With GGA-PBEsol, we obtain for a neutral Y vacancy in YMnGeO5 (space group P-1) (32-atom cell, from the pure elements) a defect formation energy of 7.9 eV.
With HSE, we obtain for a neutral Pb vacancy defect (site 3 of 3) in Pb₃Sn₂Se₄Te (space group Cm) (30-atom supercell, referenced to the pure elements) (remark: doubtful: it includes the strain energy of another functional's geometry) a defect formation energy of 1.8 eV.
With GGA-PBEsol, we obtain for a neutral Y-on-La antisite defect (site 2 of 3) in La₃YO₆ (space group P6̄m2) (30-atom supercell, referenced to the pure elements) a defect formation energy of -0.1 eV.
Calculations on a neutral Pb vacancy defect (next to 2 S and 4 Se) in Pb₅S₂Se₃ (space group Immm) (30-atom supercell, referenced to the pure elements) with r2SCAN+rVV10 yield a defect formation energy of 2.5 eV.